Calculated properties

the (331) CoScTe surface [F4̄3m, #216] (nonmagnetic calculation) was studied in r²SCAN (remark: may be polar), where its γ_surf equals 1.39 J/m2. Within r²SCAN, the (001) surface of WFe2 [I4/mmm] is found to have a γ_surf of 2.98 J/m2. the (401̄) As₂Se₂S surface [C2/m, #12] was studied in r2SCAN+rVV10, where its γ_surf equals 0.28 J/m2. the (210) HfMnFe₄ surface [F4̄3m, #216] was studied in r²SCAN, where its γ_surf equals 2.39 J/m2. the (001) Ba₃SrCa₂Mo₂O₁₂ surface [P4̄m2, #115] was studied in r²SCAN, where its γ_surf equals 1.01 J/m2. the (100) Na₂Zn₂Si₂O₇ surface [Ama2, #40] was studied in r²SCAN, where its γ_surf equals 0.71 J/m2. Within r²SCAN, the (101) surface of Sr-åkermanite (Sr2MgSi2O7) [P-421m] is found to have a γ_surf of 1.07 J/m2. the (011̄2) Zr₂NiAl₃ surface [R3̄m, #166] (nonmagnetic calculation) was studied in GGA-PBEsol, where its γ_surf equals 2.07 J/m2. Within r²SCAN, the (130) BaCuScS₃ surface [Cmcm, #63] is found to have a γ_surf of 0.46 J/m2. the (213̄1) La₂PtGe₃ surface [P3̄m1, #164] was studied in r²SCAN, where its γ_surf equals 1.09 J/m2. the (331̄) GaAl₂As₃ surface [Cc, #9] was studied in r²SCAN, where its γ_surf equals 0.81 J/m2. Within r²SCAN, the (331) surface of cubic BaF2 [Fm-3m] is found to have a γ_surf of 0.45 J/m2. Experimentally, BaF2 (Fm-3m) has a surface energy of 0.28 J/m² (single crystal, solid-vapour). the (010) ordered SnSe₀.₅S₀.₅ surface [Pmc2₁, #26] was studied in r2SCAN+rVV10, where its γ_surf equals 0.36 J/m2. Within r2SCAN+rVV10, the (012̄) C₂₂H₄O₂F₈ surface [P1̄, #2] is found to have a γ_surf of 0.15 J/m2. the (013) orthorhombic MnNiSi surface was studied in r²SCAN, where its γ_surf equals 2.05 J/m2. Within r²SCAN, the (102) surface of Mn2FeAl3 [P4/mmm] is found to have a γ_surf of 1.74 J/m2. Within r²SCAN, the (101̄1) CaPt₃Al₂ surface [P6/mmm, #191] is found to have a γ_surf of 1.62 J/m2. Within r2SCAN+rVV10, the (0001) RbK₂Ag₃Sb₂ surface [R3̄m, #166] (remark: may be polar) is found to have a γ_surf of 0.47 J/m2. The (20-21) surface of 6H-BaFeO3 [P63/mmc] was studied in r²SCAN, where its γ_surf equals 1.07 J/m2. the (110) Ca₅Ga₂Sb₆ surface [Pbam, #55] was studied in r2SCAN+rVV10, where its γ_surf equals 0.69 J/m2. Within r²SCAN, the (013) surface of ZnGeAsP [I212121] is found to have a γ_surf of 0.82 J/m2. Within r²SCAN, the (001) HfV₂Ga₄ surface [I4/mmm, #139] is found to have a γ_surf of 1.78 J/m2. the (0001) Ti₆GeN surface [R3̄m, #166] was studied in r²SCAN, where its γ_surf equals 2.20 J/m2. Within r²SCAN, the (111) TaZn₃ surface [Pm3̄m, #221] is found to have a γ_surf of 2.18 J/m2. the (101) GeMoO₄ surface [I4₁md, #109] was studied in r²SCAN, where its γ_surf equals 0.92 J/m2. the (101̄) Ni₂V₄O₉ surface [Cc, #9] was studied in r²SCAN, where its γ_surf equals 1.24 J/m2. Within r2SCAN+rVV10, the (011̄2) GeI₃ surface [R3̄, #148] is found to have a γ_surf of 0.12 J/m2. Within r²SCAN, the (0001) surface of KIrS2 [R-3m] (remark: may be polar) is found to have a γ_surf of 1.20 J/m2. Within r²SCAN, the (130) NbV₂C surface [Cmcm, #63] is found to have a γ_surf of 3.02 J/m2. the (321) Pm₄Si₃ surface [I4̄3d, #220] was studied in r²SCAN, where its γ_surf equals 1.19 J/m2. the (210) HfZrSb surface [Pnma, #62] was studied in r²SCAN, where its γ_surf equals 1.40 J/m2. the (211) Sr₂Cu₂O₅ surface [Pna2₁, #33] was studied in r2SCAN+U+rVV10 (remark: may be polar), where its γ_surf equals 1.05 J/m2.